Simulation summary

According to PBEsol, harmonic, Ba2AuBi (space group Fm-3m) (element: Au) has a root-mean-square displacement of Au along one axis at 298 K by PBEsol of 0.218 Å.